Calculated properties

| formula | space group | case | method | remark | result |
|---|---|---|---|---|---|
| intermetallic Fe2PdNi2(100) surface | P4/mbm, tetragonal | 13.5 Å slab | PBEsol | - | nearest-neighbor distance averaged over all atoms 2.412 angstrom; distance between the top and bottom atomic planes of the slab 12.14 angstrom; minimum nearest-neighbour distance 2.342 angstrom |
| Cs2KNa3I6 (cesium potassium sodium iodide) | Cm, monoclinic | - | r2SCAN | - | average distance between K and its 6 nearest neighbours 3.488 angstrom; average distance between Na and its 6 nearest neighbours 3.321 angstrom |
| Cs2HfBrI5 | I4mm | Sr substituting for Cs, 1 in 8 | HSE06 | - | calculated E_LUMO − E_HOMO 0.000 eV |
| intermetallic In9SnBi2 | P4/mmm, tetragonal | neutral Sn_In (site 3 of 4), 24 atoms/cell | r2SCAN | doubtful: the cells may differ in a second way, such as a distortion that only some of them made, so their differences needn't come from the stated change | density of states N(E) averaged over approximately EF ± 0.4 eV 0.473 states/eV per atom |
| D88 Zr5Si3 | - | Ca_Zr (15-fold site), site fraction 1/20 | r2SCAN | - | density of states N(E) averaged over approximately EF ± 0.4 eV 0.483 states/eV per atom |
| Ba2Bi2S5 (barium bismuth sulfide) | C2/m, monoclinic | - | HISS+SOC | - | effective mass of electrons 0.37 m_e |
| Zn2OSe | I-42d, tetragonal | - | PBEsol | - | ΔHf -1.0 eV/atom |
| Ca2MgO3 (calcium magnesium oxide) | P-3m1, trigonal | Ga_Mg, site fraction 1/4 | r2SCAN+rVV10 | - | total spin magnetic moment of the cell 0.987 μ_B; highest spin magnetic moment among all atomic sites 0.310 μ_B |
| ZrHf3S4Se4 | P2/m, monoclinic | neutral Zr_i, 24-atom cell, chemical potentials of the pure elements | PBEsol | doubtful: it includes the strain energy of another functional's geometry | defect formation enthalpy ΔHf -1.8 eV |
| VW2Ge3Si3 | I4mm | (110) surface, 9.1 Å film | PBEsol | - | specific surface energy 2.2 J m⁻² |
| Zr2Ti2C3 (zirconium titanium carbide) | C2/m, monoclinic | (010) surface plane, 6.5 Å slab | HSE06 | - | work function 3.0 eV |
| Cs2PoCl2Br4 | I4/mmm | Sb substituting for Po, 1 in 4 | N12 | - | total spin magnetic moment of the cell 1.003 μ_B; highest spin magnetic moment among all atomic sites 0.159 μ_B |
| intermetallic TaPd2 | Immm, orthorhombic | Na_Ta, site fraction 1/9 | PBEsol | - | density of states N(E) averaged over approximately EF ± 0.4 eV 0.589 states/eV per atom |
| intermetallic La3Y5ScGa6 | F222, orthorhombic | - | PBEsol | - | density of states N(E) averaged over approximately EF ± 0.4 eV 1.007 states/eV per atom; alloy formation enthalpy from the I4/mmm parent compounds LaSc2Ga2 and LaY2Ga2 5.385 meV per atom |
| MgMnBi2S4Cl2 | C2/m | (010) surface, 3.8 Å film | r2SCAN | not the ground state | electron affinity (EA) 3.9 eV |
| LaRhGa | P4/nmm | (100) surface, 4.3 Å film | HSE06 | - | calculated electronic band gap 0.0 eV |
| AlGa2InPN3 | Cm, monoclinic | - | r2SCAN | - | theoretical density 5.181 g/cc; nearest-neighbor distance averaged over all atoms 2.021 angstrom; unit-cell parameter a 6.844 angstrom; lattice parameter b 6.863 angstrom; unit cell dimension c 4.835 angstrom; lattice parameter β (conventional cell) 91.27 ° |
| La4NP2Bi | Cmcm, orthorhombic | neutral Vac_La (next to 2 N), 32 atoms/cell | HSE06 | - | density of states N(E) averaged over approximately EF ± 0.4 eV 0.140 states/eV per atom |
| Ta4Nb2C3 (tantalum niobium carbide) | P31m, trigonal | neutral Ta_Nb, 27 atoms/cell | r2SCAN | - | density of states N(E) averaged over approximately EF ± 0.4 eV 0.261 states/eV per atom |
| HfZrMo4O16 | C2 | - | r2SCAN | - | mean atomic volume 13 A^3/atom |
| UAgCu4 | F-43m | - | OFR2 | not the ground state; doubtful: the cell isn't fully relaxed | density of states N(E) averaged over approximately EF ± 0.4 eV 1.457 states/eV per atom; spin polarization near EF 71.04 %; highest spin magnetic moment among all atomic sites 1.687 μ_B |
| intermetallic AuSn2 | C2/c, monoclinic | Bi_Sn, site fraction 1/16 | BLYP | - | density of states N(E) averaged over approximately EF ± 0.4 eV 0.447 states/eV per atom |
| CsCuF3 (cesium copper fluoride) | I4/mcm, tetragonal | - | r2SCAN | - | mean atomic volume 16 A^3/atom |
| intermetallic MoPtNi2 | Pnma, orthorhombic | Au_Pt, site fraction 1/8 | PBEsol | - | ΔE_sub 1.1 eV |